Simulation summary

compound  system  functional  remark  result
p(2×2) asymmetric-dimer structure of clean Si0.5Ge0.5(100)  reaction Si2H6 → SiH3* + SiH3*, 1.22 nm² cell  r²SCAN+rVV10  one random arrangement of the alloy  d(Si–Ge) of the new bond in the product 2.37 Å; length of the new Si-Si bond in the product 2.34 Å
clean strained Ge(001)-(2×1), ε∥ = −1.5%  reaction Si2H6(g) → SiH3* + SiH3* (dissociative adsorption; the two halves go to the two atoms of one dimer) at whichever two nearby dimer atoms give the lowest path (bare Ge and bare Ge), 2.48 nm² cell  r²SCAN+rVV10  -  shorter of the two new Si-Ge bond distances in the product 2.37 Å; final-state Si–Ge bond length (longer of the two bonds formed) 2.38 Å